First-principles data

RuIrO4 (Cmmm, orthorhombic)
functional: SevenNet-0 (machine-learned potential)
lowest optical phonon frequency at Γ (imaginary shown as negative): 127.5 cm⁻¹

NbW2CN2 (P-6m2, hexagonal)
functional: PET-MAD-S 1.6 (machine-learned potential)
shear modulus (VRH average): 168.6 GPa
modulus of elasticity (Hill average): 421.9 GPa
elastic stiffness constant C11: 469.2 GPa
elastic stiffness constant C12: 177.2 GPa
elastic stiffness constant C13: 164.5 GPa
elastic stiffness constant C33: 610.0 GPa

LaH3 (Fm-3m, cubic), (110) face, 9.8 Å film
functional: PET-OMAD-S (machine-learned potential)
specific surface energy: -0.33 J/m²

InGaPAs (R3m, rhombohedral), (11-20) face, 6.1 Å film
functional: HSE06
calculated lowest direct bandgap: 1.172 eV

CuPt-type In0.5Ga0.5P, (11-20) face, 6.0 Å film
functional: PBE
IP: 5.30 eV

InAlSe2, sheet
functional: HSE06@PBE
calculated electronic band gap: 2.56 eV

TiVO4 (Cmmm, orthorhombic), (100) face, 9.7 Å film
functional: PBE
density of states within about 0.2 eV of the Fermi energy: 0.324 states/eV per atom
spin polarization around the Fermi energy: 97.90 %
maximum local spin moment: 0.987 μ_B

L12 FePd3
functional: PBE
lattice parameter a: 3.888 angstrom
theoretical density: 10.60 g/cm^3
mean NN distance: 2.749 angstrom
min. internuclear distance: 2.749 angstrom
experiment: a = 3.855 Å (Cu3Au type, X-ray diffraction)

P-AuBr, two-dimensional crystal, 2 layers
functional: r2SCAN+D3(BJ)
IP: 5.50 eV

GeO2 (C2221, orthorhombic), (110) face, 13.2 Å film
functional: PBE
IP: 6.85 eV

wilkmanite (Ni3Se4) (C2/m, monoclinic), (110) face, 10.4 Å film
functional: PBEsol
density of states within about 0.2 eV of the Fermi energy: 0.604 states/eV per atom

t-ZrO2, (100) face, 7.2 Å film
functional: r2SCAN
remark: doubtful: the cells may differ in a second way, such as a distortion that only some of them made, so their differences needn't come from the stated change
IP: 6.18 eV

Mg2CdHgTe4 (Cm)
functional: HSE06@PBE
calculated electronic band gap: 1.61 eV

IrPt2PdSi4 (Pm, monoclinic), Al atom occupying a Si lattice site (Al_Si) (site 4 of 4), 25% Al
functional: PBE
lattice parameter a: 5.542 angstrom
cell length b: 3.570 angstrom
cell parameter along the c axis: 6.162 angstrom
mean distance between the dopant and its 8 nearest neighbours: 2.613 angstrom
relative change in volume per atom: 1.355 %

Pt (Fm-3m), neutral H interstitial, 27-atom cell, from the pure elements
functional: RPBE
remark: doubtful: it includes the strain energy of another functional's geometry
defect formation energy: 0.77 eV

α-SnO, two-dimensional crystal, 3 layers
functional: rev-vdW-DF2
cleavage energy: 0.42 J/m²